Simulation summary

Crystal & Space group & Case & Functional & Remark & Surface energy σ [J/m^2] \\
\hline
Sr2Th2As3P & R-3m & (11-26) surface plane & r²SCAN+rVV10 & - & 1.15 \\
NaPb2ReO6 & Pa-3 & (100) surface plane & r2SCAN meta-GGA & perhaps lowered by a distortion & 0.40 \\
Pd3SeS2 & P42/mmc & (106) surface & r²SCAN+rVV10 & - & 0.95 \\
ordered Ga0.25Al0.75As & I-42m & (211) surface plane & r2SCAN meta-GGA & - & 0.99 \\
NaHf4S7 & R3m & (0001) surface plane & r²SCAN+rVV10 & - & 0.15 \\
hydroxymagnesium bromide (Mg(OH)Br) & P-3m1 & (0001) surface plane & r²SCAN+rVV10 & - & 0.11 \\
ordered Si3Sb1.5As0.5 & Pm & (001) surface plane & r²SCAN+rVV10 & - & 0.19 \\
ordered Sn0.125Ge0.875B3 & Cm & (120) surface plane & r2SCAN meta-GGA & may be polar & 2.09 \\
Pd3H2 & R-3c & (0001) surface plane & r2SCAN meta-GGA & perhaps lowered by a distortion & 0.76 \\
ZrNiGe half-Heusler & - & (100) surface plane, spin polarisation off & r2SCAN meta-GGA & - & 2.14 \\
La13Bi11O24Se12 & Amm2 & (302) surface plane & r2SCAN meta-GGA & may be polar & 0.86 \\
tetrairon mononitride (Fe4N) & I4/mmm & (105) surface plane & r2SCAN meta-GGA & - & 1.92 \\
low-temperature phase manganese bismuthide & P6_3/mmc & (11-20) surface plane & r2SCAN meta-GGA & - & 0.71 \\
GaAl2P3 & Amm2 & (100) surface plane & r2SCAN meta-GGA & may be polar & 1.11 \\
Ag3Hg & Pm-3m & (111) surface & r2SCAN meta-GGA & - & 0.75 \\
HoPdGa & Pnma & (201) surface plane & r2SCAN meta-GGA & - & 1.38 \\
KTaSe3 & P6_3/mmc & (21-31) surface plane & r²SCAN+rVV10 & - & 0.25 \\
RbLiHgTe2 & Pnma & (111) surface plane & r²SCAN+rVV10 & - & 0.36 \\
tristrontium aluminate (Sr3Al2O6) & R-3c & (02-21) surface plane & r2SCAN meta-GGA & - & 1.19 \\
AgCu3O2 & R-3m & (0001) surface plane & r²SCAN+U & - & 0.46 \\
Li4CuAgSb2 & P-4m2 & (101) surface plane & r²SCAN+rVV10 & - & 0.66 \\
LiCdTiNbO6 & Pc & (001) surface plane & r2SCAN meta-GGA & - & 1.13 \\
bismuth pyrotitanate (Bi2Ti2O7) & Fd-3m & (411) surface plane & r2SCAN meta-GGA & perhaps lowered by a distortion & 0.97 \\
Na2ZnF4 & Pbam & (101) surface plane & r2SCAN meta-GGA & - & 0.52 \\
Mo4N3H & P63/mmc & (10-13) surface & DFT (PBEsol) & - & 2.59 \\
VW4Mo4 & Fmmm & (001) surface plane & r2SCAN meta-GGA & - & 3.14 \\
Bi2GeO5 & Cmc2_1 & (110) surface plane & r2SCAN meta-GGA & - & 0.86 \\
AlGe2Si2As & P3m1 & (01-12) surface plane & r2SCAN meta-GGA & may be polar & 1.25 \\
Sc2CoNi & Fm-3m & (221) surface plane & r²SCAN+rVV10 & - & 2.12 \\
Pd2Se2S & Pmmn & (001) surface plane & r²SCAN+rVV10 & - & 0.17 \\
Mg6GeN2Se & Fm-3m & (210) surface plane & r2SCAN meta-GGA & may be polar & 1.33 \\
NaHgAsS4 & I-4 & (123) surface & r²SCAN+rVV10 & - & 0.40 \\